First-principles data

HSE06 hybrid DFT predicts that a Ge vacancy near the interface in a HfO$_2$/SiO$_2$/Si$_{0.75}$Ge$_{0.25}$(001) stack, Si$_{0.75}$Ge$_{0.25}$ strained to Si (3.1 Å into the Si0.75Ge0.25 from interface 4, the lower (001) face of Si0.75Ge0.25 against SiO2, at a site bonded to 2 Ge + 2 Si) (remark: one site in one model; not converged with the cell's size; this method missed its lab check) has a vertical charge transition level above the Si$_{0.75}$Ge$_{0.25}$ VBM (charge -1 → -2) of 0.89 eV, a reorganisation energy released in charge state -2 after vertical charge transition from -1 of 0.23 eV, a vertical charge transition level above the Si$_{0.75}$Ge$_{0.25}$ VBM (charge -2 → -1) of 0.40 eV, a reorganisation energy released in charge state -1 after vertical charge transition from -2 of 0.27 eV and a total mass-weighted displacement, -1/-2 of 4.8 amu^½ Å.